Computed values

Q: What does r²SCAN give for TaCoGe in Pnma?
A: The electrons per atom (filled shells, Ge 4p) is 3.1 and the band centre from the Fermi level (filled shells, Ge 4p) is -4.38 eV.

Q: What does r²SCAN give for Dy2MoO6 in C2/c?
A: The electrons per atom (filled shells, Dy 5d) is 1.2, the band centre from the valence band top (filled shells, Dy 5d) is -2.98 eV, the electrons per atom (filled shells, Mo 4d) is 3.3, the band centre from the valence band top (filled shells, Mo 4d) is -5.10 eV, the electrons per atom (filled shells, O 2p) is 4.8 and the band centre from the valence band top (filled shells, O 2p) is -2.76 eV.

Q: What does r²SCAN give for NaBa2Cu3O6 in Fmmm?
A: The electrons per atom (filled shells, Ba 5p) is 5.9, the band centre from the valence band top (filled shells, Ba 5p) is -11.81 eV, the electrons per atom (filled shells, Cu 3d) is 9.2, the band centre from the valence band top (filled shells, Cu 3d) is -3.41 eV, the electrons per atom (filled shells, O 2p) is 5.2 and the band centre from the valence band top (filled shells, O 2p) is -3.11 eV.

Q: What does r²SCAN give for Pd5PbP in P4/mmm?
A: The electrons per atom (filled shells, Pd 4d) is 9.3, the band centre from the Fermi level (filled shells, Pd 4d) is -3.39 eV, the electrons per atom (filled shells, Pb 6s) is 1.6, the band centre from the Fermi level (filled shells, Pb 6s) is -9.23 eV, the electrons per atom (filled shells, Pb 6p) is 2.5 and the band centre from the Fermi level (filled shells, Pb 6p) is -4.09 eV.

Q: What does r²SCAN give for NiAuSi2 in P-3m1?
A: The electrons per atom (filled shells, Ni 3d) is 8.9, the band centre from the Fermi level (filled shells, Ni 3d) is -3.07 eV, the electrons per atom (filled shells, Au 5d) is 9.5, the band centre from the Fermi level (filled shells, Au 5d) is -5.41 eV, the electrons per atom (filled shells, Si 3p) is 2.9 and the band centre from the Fermi level (filled shells, Si 3p) is -4.28 eV.

Q: What does r²SCAN give for La3Ni2P2N3 in I4/mmm?
A: The electrons per atom (filled shells, La 5d) is 1.6, the band centre from the Fermi level (filled shells, La 5d) is -2.97 eV, the electrons per atom (filled shells, La 4f) is 0.2, the band centre from the Fermi level (filled shells, La 4f) is -2.32 eV, the electrons per atom (filled shells, Ni 3d) is 8.9 and the band centre from the Fermi level (filled shells, Ni 3d) is -2.53 eV.

Task: estimate the r²SCAN result for LaBiAl2O6 in Imm2.
Answer: electrons per atom (filled shells, Bi 6p) 1.3, band centre from the valence band top (filled shells, Bi 6p) -3.37 eV, electrons per atom (filled shells, Al 3p) 0.7, band centre from the valence band top (filled shells, Al 3p) -4.11 eV, electrons per atom (filled shells, O 2p) 5.0 and band centre from the valence band top (filled shells, O 2p) -2.32 eV

Task: estimate the r²SCAN result for La3Pd3Pt in Imm2.
Answer: electrons per atom (filled shells, Pt 5d) 9.0 and band centre from the Fermi level (filled shells, Pt 5d) -3.18 eV

Q: What does r²SCAN give for TlZnInF6 in Imma?
A: The electrons per atom (filled shells, In 5s) is 0.4, the band centre from the valence band top (filled shells, In 5s) is -5.60 eV, the electrons per atom (filled shells, In 5p) is 0.5, the band centre from the valence band top (filled shells, In 5p) is -3.88 eV, the electrons per atom (filled shells, F 2p) is 5.6 and the band centre from the valence band top (filled shells, F 2p) is -2.89 eV.

Task: estimate the r²SCAN result for Ba2MgAg3In4 in P-4m2.
Answer: electrons per atom (filled shells, Ba 5p) 6.0, band centre from the Fermi level (filled shells, Ba 5p) -13.74 eV, electrons per atom (filled shells, Ag 4d) 9.8, band centre from the Fermi level (filled shells, Ag 4d) -4.88 eV, electrons per atom (filled shells, In 5s) 1.5 and band centre from the Fermi level (filled shells, In 5s) -5.29 eV

Q: What does r²SCAN give for Y2TiPt3Al4 in P-4m2?
A: The electrons per atom (filled shells, Al 3p) is 2.3 and the band centre from the Fermi level (filled shells, Al 3p) is -3.09 eV.

Task: estimate the r²SCAN result for Ni2SiAs in Pbca.
Answer: electrons per atom (filled shells, Ni 3d) 8.8, band centre from the Fermi level (filled shells, Ni 3d) -2.62 eV, electrons per atom (filled shells, Si 3p) 2.9, band centre from the Fermi level (filled shells, Si 3p) -4.52 eV, electrons per atom (filled shells, As 4s) 1.7 and band centre from the Fermi level (filled shells, As 4s) -11.55 eV

Task: estimate the r2SCAN+rVV10 result for Bi2CuSbSe5 in Cmc21.
Answer: electrons per atom (filled shells, Bi 6s) 1.9, band centre from the valence band top (filled shells, Bi 6s) -10.95 eV, electrons per atom (filled shells, Bi 6p) 2.4, electrons per atom (filled shells, Cu 3d) 9.7, band centre from the valence band top (filled shells, Cu 3d) -1.84 eV and electrons per atom (filled shells, Sb 5s) 1.9

Q: What does r2SCAN+rVV10 give for Pt3GeBi5 in P31m?
A: The electrons per atom (filled shells, Bi 6s) is 1.9, the band centre from the Fermi level (filled shells, Bi 6s) is -11.00 eV, the electrons per atom (filled shells, Bi 6p) is 3.0 and the band centre from the Fermi level (filled shells, Bi 6p) is -3.26 eV.

Q: What does r2SCAN+rVV10 give for C7H13NO2 in P-1?
A: The electrons per atom (filled shells, N 2p) is 4.0 and the band centre from the valence band top (filled shells, N 2p) is -6.83 eV.

Task: estimate the r²SCAN result for Ca3MgAg in P21/m.
Answer: electrons per atom (filled shells, Ag 4d) 9.9 and band centre from the Fermi level (filled shells, Ag 4d) -5.09 eV